First-principles data

MACE-MPA-0 (machine-learned potential) gives MnFeNi2 in C2/m (-1% uniaxial strain along [100]) (remark: not the ground state) a cell volume per atom of 11.4 Å3/atom.
r²SCAN predicts that Al2NP in Pmc2_1, #26 has an incompressibility of 134 GPa.
r²SCAN+rVV10 gives Ag2CoSn in Pm (no spin) (remark: doubtful: it includes the strain energy of another functional's geometry) an E − E(FM start) of 367.8 meV per Co atom.
PET-OMat-S (machine-learned potential) predicts that Fe2RhCo in Cmcm (+3% biaxial strain in the (001) plane, other dimensions held) has an energy difference ΔE with respect to the unstrained lattice of 28.58 meV per atom and an average of the two in-plane principal stresses (tension taken as positive) of 11.80 GPa.